[r2SCAN meta-GGA] C36 ScFe2 in P63/mmc: nearest neighbours (Fe–Fe) = 2.48 Å, nearest neighbours (Sc–Fe) = 2.92 Å
[r2SCAN meta-GGA] tetragonal TiWRh6 in P4/mmm: nearest neighbours (Rh–Rh) = 2.68 Å, nearest neighbours (W–Rh) = 2.69 Å, nearest neighbours (Ti–Rh) = 2.70 Å
[r2SCAN+rVV10] C26H38Cl2N2O4Ru2 in P-1: nearest neighbours (H–C) = 1.08 Å, nearest neighbours (C–O) = 1.27 Å, nearest neighbours (N–C) = 1.31 Å, nearest neighbours (C–C) = 1.41 Å, nearest neighbours (N–Ru) = 2.08 Å, nearest neighbours (Ru–Cl) = 2.44 Å
[r2SCAN meta-GGA] HfTiNiIr in F-43m: nearest neighbours (Hf–Ir) = 2.72 Å, nearest neighbours (Hf–Ni) = 2.72 Å, nearest neighbours (Ti–Ni) = 2.72 Å